compound & space group & system & functional & result \\
\hline
Cr$_2$Pd$_4$AgAu & #139 & - & PET-OMat-S (machine-learned potential) & shear modulus (Hill average) 62.73 GPa; Young's modulus (Hill average) 161.1 GPa; highest zone-centre vibration of the computed cell 221.1 cm⁻¹; energy of mixing from CrPd2Au and CrPd2Ag in the P4/mmm structure -2.708 meV/atom; Poisson's ratio (Hill average) 0.284; longitudinal speed of sound in a polycrystal 4.331 km/s \\
NiSiP$_2$ & #156 & (11-20) slab, 6.9 Å thin film & HSE06 & calculated band gap 0.00 eV \\
Ag$_2$SnSe$_2$Te & #36 & (010) slab, 11.3 Å thin film & HISS & electron affinity 4.31 eV \\
Ga$_5$N$_4$As & #160 & neutral $\mathrm{V_{N}}$ defect (site 4 of 4), supercell size: 30 atoms, reference: pure elements & r2SCAN & formation energy 1.71 eV \\